| Crystal | Symmetry | Theory | Result |
|---|---|---|---|
| La₂SiO₄(CN₂) | P2₁/c, No. 14 | DFT (r2SCAN) | elastic constant (C46) 5.4 GPa |
| Hf3Ni4Si4 | Immm | DFT (r2SCAN) | elastic constant (C11) 338 GPa; elastic constant (C12) 126 GPa; elastic constant (C13) 109 GPa; elastic constant (C22) 326 GPa; elastic constant (C23) 98.3 GPa; elastic constant (C33) 375 GPa |
| YRhBi | P-62m, No. 189 | DFT (r2SCAN) | elastic constant (C11) 169 GPa; elastic constant (C12) 85.4 GPa; elastic constant (C13) 76.0 GPa; elastic constant (C33) 139 GPa; elastic constant (C44) 51.2 GPa |
| RbPrHP₃O₁₀ | P-1, No. 2 | DFT (r2SCAN) | elastic constant (C44) 20.2 GPa; elastic constant (C55) 24.9 GPa; elastic constant (C66) 24.7 GPa; elastic constant (C14) 4.7 GPa; elastic constant (C15) -3.7 GPa; elastic constant (C16) -3.4 GPa |
| Ca₂Zn₃Al | Cm, No. 8 | DFT (r2SCAN) | elastic constant (C11) 82.9 GPa; elastic constant (C12) 25.1 GPa; elastic constant (C13) 34.0 GPa; elastic constant (C22) 122 GPa; elastic constant (C23) 26.1 GPa; elastic constant (C33) 89.3 GPa |
| Ba₄CuAg₃ | Pmm2, No. 25 | DFT (r2SCAN) | elastic constant (C11) 37.0 GPa; elastic constant (C12) 19.0 GPa; elastic constant (C13) 15.2 GPa; elastic constant (C22) 38.8 GPa; elastic constant (C23) 18.1 GPa; elastic constant (C33) 24.5 GPa |
| ordered YHf₀.₅Zr₀.₅As₂ | P2/m, No. 10 | DFT (r2SCAN) | elastic constant (C46) 29.7 GPa |
| Sr₂P₆O₁₇ | P2₁, No. 4 | DFT (r2SCAN) | elastic constant (C11) 87.0 GPa; elastic constant (C12) 8.9 GPa; elastic constant (C13) 17.1 GPa; elastic constant (C22) 66.1 GPa; elastic constant (C23) 6.2 GPa; elastic constant (C33) 65.2 GPa |
| CaPtAgAl₅ | Imm2, No. 44 | DFT (r2SCAN) | elastic constant (C44) 45.0 GPa; elastic constant (C55) 48.1 GPa; elastic constant (C66) 49.2 GPa |
| Sc2CSb | P63/mmc | DFT (r2SCAN) | elastic constant (C11) 194 GPa; elastic constant (C12) 67.8 GPa; elastic constant (C13) 58.1 GPa; elastic constant (C33) 199 GPa; elastic constant (C44) 57.7 GPa |
| Rh₂S₃ | Pbcn, No. 60 | DFT (r2SCAN) | elastic constant (C11) 295 GPa; elastic constant (C12) 86.4 GPa; elastic constant (C13) 81.3 GPa; elastic constant (C22) 279 GPa; elastic constant (C23) 132 GPa; elastic constant (C33) 274 GPa |
| IrAgIn₄ | I4/mcm, No. 140 | DFT (r2SCAN) | elastic constant (C11) 112 GPa; elastic constant (C12) 78.4 GPa; elastic constant (C13) 68.4 GPa; elastic constant (C33) 132 GPa; elastic constant (C44) 18.7 GPa; elastic constant (C66) 27.1 GPa |